{"formula": "V5S8", "sg": "C2/m", "xc": "HSE06", "computed minimum direct energy gap [eV]": 1.10}
{"formula": "(10-13) LiAl5 surface", "sg": "P6/mmm, no. 191", "xc": "r2SCAN+rVV10", "specific surface energy [J/m²]": 0.79}
{"formula": "chalcopyrite CuBSe2", "sg": "I-42d, no. 122", "case": "Mn substituting for B (Mn_B)", "xc": "the study of a defect (r2SCAN, against HSE06's band edges)", "defect formation enthalpy at mid-gap EF under the growth conditions most favourable to the defect [eV]": 0.06}
{"formula": "tetragonal WSi2", "sg": "I4/mmm", "xc": "r2SCAN+rVV10", "incompressibility [GPa]": 238, "measured": "bulk modulus = 222 GPa"}
{"formula": "CdIn2GeN4", "sg": "I-42m, no. 121", "case": "P substituting for Ge (P_Ge)", "xc": "a hydrogen-like model (on r2SCAN's band mass)", "remark": "a hydrogen-like estimate", "HSE06 donor ionization energy [eV]": 0.01, "HSE06 depth of the defect's deepest level from the nearer band edge [eV]": 0.01}
{"formula": "Al2SiTe", "sg": "P-4m2, no. 115", "xc": "r2SCAN+rVV10", "net magnetic moment μ [μB/atom]": 0.00}
{"formula": "SnTe5", "sg": "P2/m", "case": "(11-1) surface", "xc": "r²SCAN", "E_vac − EF [eV]": 4.88}
{"formula": "Er4RuHg", "sg": "F-43m, no. 216", "xc": "r2SCAN+rVV10", "area fraction of {100} facets in the Wulff shape [%]": 6.3}
{"formula": "magnesium metagermanate", "sg": "Pbca, no. 61", "xc": "r²SCAN", "mass per unit volume [g/cc]": 4.27, "E_compound − E_competing phases [meV per atom]": 6, "cohesive energy (E_coh) [eV per atom]": 5.17, "measured": "MgGeO3 (ilmenite, R-3): density = 4.97 g/cm³"}
{"formula": "LaAu", "sg": "Pnma", "xc": "r²SCAN", "mass per unit volume [g/cc]": 10.10, "E_compound − E_competing phases [meV per atom]": -73, "cohesive energy (E_coh) [eV per atom]": 4.57, "DOS at EF [per eV per atom]": 0.71}
{"formula": "ScGa11Al4P16", "sg": "I-42m, no. 121", "xc": "r2SCANh", "computed Eg^SOC [eV]": 2.22, "mass per unit volume [g/cc]": 3.56, "E_compound − E_competing phases [meV per atom]": 56}
{"formula": "Na2Mg5(PO4)4", "sg": "P-1, no. 2", "xc": "HSE06", "computed bandgap [eV]": 7.02}